Computed values

[RPBE on r2SCAN geometries] TaN [P-62m], solute Pd atoms, element-rich limits at μi = μi(pure element) or where a vacancy formation energy reaches zero, other compounds neglected (remark: not checked against measurements; may not be converged with the cell's size; this route is in doubt): Q_int (equilibrium, Ta-rich, from the most stable site) = 6.89 eV, Q_int (equilibrium, N-rich, from the most stable site) = 8.86 eV